DFT results

| Formula | Symmetry | Case | Functional | Remark | Result | experiment |
|---|---|---|---|---|---|---|
| Al4Se3S | P3m1 | - | LDA | - | mean electron mass 0.47 m_e | - |
| CrAuO2 | R-3m | in the unit cell of AgCrO2 | WC | - | largest spin moment on one atom 2.685 μB | - |
| Sn3Ge8Si3 | Cm | +1.5% uniaxial strain along [001] | SevenNet-0 (machine-learned potential) | - | energy relative to the unstrained cell 0.725 meV/atom; uniaxial stress, positive in tension 0.625 GPa | - |
| Sc3Zn2CdGa3O12 | Cm | - | HSE06 | - | theoretical smallest direct gap 3.943 eV | - |
| zirconium dioxide (ZrO2) | P42/nmc | (001)-plane biaxial strain: -3% | PW91 | - | theoretical band gap 4.27 eV | unstrained ZrO2 (tetragonal, P42/nmc): band gap = 5.8 eV |
| Ga3InSb4 | P3m1 | - | r²SCAN | doubtful: the gap is so narrow that the bands may be crossed or inverted | theoretical smallest direct gap 0.021 eV | Ga0.75In0.25Sb (alloy, F-43m): band gap = 0.5 eV (polycrystal, 300 K, electrical and optical) |
| CoPt2Ni | R-3m | - | EAM (force field) | without LO-TO splitting | top optical phonon 253 cm-1 | - |
| ZrSiC2 | R3m | - | PET-OMAD-S (machine-learned potential) | - | lowest optical phonon at the zone centre (negative if imaginary) 141.6 cm⁻¹ | - |